melt-quenched amorphous InGaZnO4 (quench rate 270 K/ps), O atom (bonded to 1 In, 1 Ga and 1 Zn; 3.56 Å from the defect) at interstitial H (charge -1; as a hydroxyl; nearest metals Ga at 2.4 Å, In at 2.6 Å, In at 2.6 Å, Zn at 3.0 Å and Ga at 3.2 Å) by HSE06 on r²SCAN geometries (remark: such values missed their lab check; a learned potential made the glass; it may ionize in a larger cell; metals trap two of the electrons, and in HSE06 such forms are almost never as stable as charge +1; includes a lasting rearrangement of the glass) → ¹⁷O NMR quadrupolar coupling parameter C_Q 4.49 MHz